{"formula": "hexagonal LiTaO2 (0001) surface", "sg": "P6_3/mmc", "case": "top layer a half layer of Li, then O", "xc": "r2SCAN", "remark": "The ionisation energy lies outside the usual range, so it may be wrong", "empty surface states below conduction bottom [eV]": 1.77, "tensile surface stress averaged over directions [N/m]": -1.1}
{"formula": "CsCl-type ruthenium monosilicide (111) surface", "case": "top layer a half layer of Si, then Ru", "xc": "r2SCAN", "surface energy [J/m²]": 2.18}
{"formula": "Ba3Lu2O6", "sg": "I4/mmm", "case": "(001) surface, ending in O over Ba", "xc": "r2SCAN", "outer atoms move out from slab middle (O) [Å]": -0.04}
{"formula": "α-quartz SiO2", "sg": "P3221", "case": "C on Si's site next to F on O's site", "xc": "r2SCAN", "binding energy (positive if they attract) (C_Si(0) + F_O(+1) → C_Si–F_O(+1)) [eV]": 2.19, "binding energy (positive if they attract) (C_Si(0) + F_O(-1) → C_Si–F_O(-1)) [eV]": 1.08}
{"formula": "orthorhombic TlHgAsS3 (001) surface", "sg": "Cmce", "case": "top layer Tl, then AsS2, from the bulk band edges", "xc": "HSE06", "ionization potential [eV]": 4.99}
{"formula": "beta-silicon nitride", "case": "(Mg_Si + Mg_Si) complex", "xc": "PBE0", "remark": "the host may rearrange around Mg_Si–Mg_Si(0); the host may rearrange around Mg_Si–Mg_Si(-1)", "transition level above valence band (0/-1) [eV]": 1.50}
{"formula": "monoclinic Sr2InTaO6 (001) surface", "sg": "C2/m", "case": "top layer a half layer of In, then O", "xc": "r2SCAN", "surface energy [J/m²]": 1.68}
{"formula": "L12 Ni3Cu (111) surface", "case": "top layer Ni3Cu, then Ni3Cu", "xc": "r2SCAN", "work function [eV]": 4.95}
{"formula": "C12H10MgO5S", "sg": "C2/c", "case": "N on O's site, site 8f at 0.02 0.24 0.97", "xc": "DD-RSH-CAM", "transition level above valence band (0/-1) [eV]": 2.88, "transition level below conduction band (0/-1) [eV]": 3.15}
{"formula": "orthorhombic ordered CdTe0.75Se0.25", "sg": "Pmm2", "case": "Li_Cd defect, crystallographic site 1b, atomic coordinates (0, 0.5, 0.04)", "xc": "HSE06", "remark": "further charges may be stable", "transition level above valence band (0/-1) [eV]": 0.04, "transition level below conduction band (0/-1) [eV]": 1.35}
{"formula": "tetragonal Al2SiTe", "sg": "I-42d", "case": "Vac_Si defect", "xc": "DD-RSH-CAM", "remark": "further charges may be stable", "transition level above valence band (+2/0) [eV]": 0.35, "transition level below conduction band (+2/0) [eV]": 1.30, "transition level above valence band (0/-2) [eV]": 1.24, "transition level below conduction band (0/-2) [eV]": 0.41}
{"formula": "monoclinic AgAuP3 (001) surface", "sg": "C2/m", "case": "top layer a half layer of Ag, then P", "xc": "r2SCAN", "outer atoms move out from slab middle (Ag) [Å]": -0.95}